Calculated properties

tetragonal FeCo<sub>2</sub>Ni<sub>3</sub>(110) (space group P4mm) (3.5 Å film) was studied in AM05 (remark: doubtful: it includes the strain energy of another functional's geometry), where its E<sub>surf</sub> equals 3.0 J/m2.